{"formula": "SrCaSn₂O₆", "sg": "Fm3̄m, #225", "case": "under 5 GPa pressure", "xc": "GGA-PBEsol", "a [angstrom]": 7.993, "mass per unit volume [g cm⁻³]": 5.998, "avg. NN distance rNN [angstrom]": 2.164, "shortest Sn nearest-neighbour distance [angstrom]": 1.998, "first-shell Sn bond distance (max.) [angstrom]": 1.998, "volumetric strain [%]": -2.855}
{"formula": "Ga₃AlP₃As", "sg": "Cm, #8", "xc": "LDA", "directionally averaged hole effective mass (harmonic mean) [m₀]": 0.209}
{"formula": "Li2BiAsF12", "sg": "P-1", "case": "+1% uniaxial strain along [001]", "xc": "SevenNet-l3i5 (machine-learned potential)", "average volume per atom [Å3/atom]": 14.0}
{"formula": "ordered Si₀.₅Ge₀.₅", "sg": "P6₃/mmc, #194", "case": "-1.2% [112̄0] uniaxial strain", "xc": "GFN1-xTB (tight binding)", "lowest zone-center optical phonon frequency (negative if imaginary) [cm-1]": 49.79}